BaYCuTe3 [Cmcm] was studied in r²SCAN with spin–orbit coupling (remark: The undoped crystal's own electrons and holes change the coefficient by 10 μV/K or more up to 10¹⁸ per cm³ at 600 K and up to 10¹⁹ at 900 K, and the second set's often at heavier doping and lower temperature too. Those values hang on the gap, and on giving electrons and holes the same relaxation time. r2SCAN usually makes a gap too narrow. HSE06 gives these bands a gap of 0.90 eV), where its undoped Seebeck coefficient (600 K) equals -4 μV/K.
Ag2HgGeO4 [Fmm2, #42] was studied in HSE06 with spin–orbit coupling, where its undoped Seebeck coefficient (600 K) equals -587 μV/K and its undoped Seebeck coefficient (900 K) equals -405 μV/K.
Within HSE06 with spin–orbit coupling, Ge5As2Te8 [P-3m1, #164] is found to have a undoped Seebeck coefficient (600 K) of 137 μV/K and a undoped Seebeck coefficient (900 K) of 111 μV/K.
ScAl3C3 [P63/mmc, #194] was studied in HSE06 with spin–orbit coupling, where its undoped Seebeck coefficient (a, 600 K) equals -510 μV/K, its undoped Seebeck coefficient (a, 900 K) equals -384 μV/K, its undoped Seebeck coefficient (c, 600 K) equals 489 μV/K and its undoped Seebeck coefficient (c, 900 K) equals 357 μV/K.
ZnWN2 [P63mc] was studied in HSE06 with spin–orbit coupling, where its undoped Seebeck coefficient (a, 300 K) equals -2 μV/K.
Cs2CeCl6 (cesium hexachlorocerate(IV)) [P-3m1, #164] was studied in r²SCAN with spin–orbit coupling (remark: The undoped crystal's own electrons and holes change the coefficient by 10 μV/K or more up to 10¹⁹ per cm³ at 900 K, and the second set's often at heavier doping and lower temperature too. Those values, of which some even have their sign reversed, hang on the gap, and on giving electrons and holes the same relaxation time. r2SCAN usually makes a gap too narrow. HSE06 gives these bands a gap of 3.09 eV; The electrons are so heavy that they may hop rather than move in bands, which the calculation assumes), where its undoped Seebeck coefficient (900 K) equals 1101 μV/K.
rocksaline MgMoN2 was studied in HSE06 with spin–orbit coupling, where its undoped Seebeck coefficient (a, 600 K) equals -31 μV/K, its undoped Seebeck coefficient (a, 900 K) equals -29 μV/K and its undoped Seebeck coefficient (c, 600 K) equals 1138 μV/K.
Within HSE06 with spin–orbit coupling, CaIn2P2 [P63/mmc, #194] is found to have a undoped Seebeck coefficient (a, 600 K) of -479 μV/K, a undoped Seebeck coefficient (a, 900 K) of -358 μV/K, a undoped Seebeck coefficient (c, 600 K) of 485 μV/K and a undoped Seebeck coefficient (c, 900 K) of 371 μV/K.